DFT results

gaseous Rh(CO)(N2), name: carbonyl(dinitrogen)rhodium by ωB97X-D3(BJ) => Hirshfeld charge on the Rh atom 0.04 e, Hirshfeld charge on the carbonyl ligand -0.09 e, Hirshfeld charge on the dinitrogen ligand 0.05 e, Hirshfeld spin population on the Rh atom 1.03, Hirshfeld spin population on the carbonyl ligand -0.02, Hirshfeld spin population on the dinitrogen ligand 0.00
Ti(CH2)(CH3) adsorbed on the Al-terminated Al3Ti(110) surface by rev-vdW-DF2 => shortest bond from adsorbate Ti to surface Ti 2.51 Å, shortest bond from adsorbate Ti to surface Al 2.70 Å, shortest bond from adsorbate C to surface Al 2.11 Å, longest Ti-C bond length within the adsorbate 2.25 Å, longest C-H bond length within the adsorbate 1.13 Å, Ti-H bond length within the adsorbate 2.08 Å
CHNH2* dissociation into NH2* and CH* on the Hf/N-terminated HfN(100) surface by harmonic transition-state theory on r2SCAN+rVV10//rev-vdW-DF2 (remark: the same calculation in rev-vdW-DF2 missed its lab check on barriers; the program warned about an electronic state) => log10 of the forward rate constant in s⁻¹ (200 °C) 2.7, log10 of the forward rate constant in s⁻¹ (300 °C) 4.5, log10 of the forward rate constant in s⁻¹ (400 °C) 5.8, log10 of the backward rate constant in s⁻¹ (300 °C, per site at unit coverages) -2.5
Zr-doped SrTiO3 perovskite (1 Zr replacing Ti per 4 f.u.), epitaxial (110) film, +2% in-plane biaxial strain, P1 symmetry, axes a_pc ≤ b_pc by PBEsol (remark: not checked against measurements; for one orientation of the dopants; omits the quantum motion that keeps real SrTiO3 non-polar; includes local shifts around the defects) => mean polar displacement of Ti along a 0.065 Å, mean polar displacement of Ti along b 0.074 Å, mean polar displacement of Ti along c 0.112 Å